DFT results

## La2CuTiS6 in Fm-3m
GGA-PBE results
cell volume per atom: 20.6 Å3/atom

## HfNbV2O8 in C2/m, no spin
GGA-PBEsol results
remark: doubtful
near-Fermi-level density of states (DOS, window half-width ≈ 0.4 eV): 0.829 states/eV per atom

## Al2AsP in R3m
GGA-PBE results
remark: without LO-TO splitting
top zone-centre optical mode: 408 cm⁻¹

## HfTiO4 in P-4m2, on the lattice of HfZrO4
GGA-PBE results
remark: without LO-TO splitting
top zone-centre optical mode: 615 cm⁻¹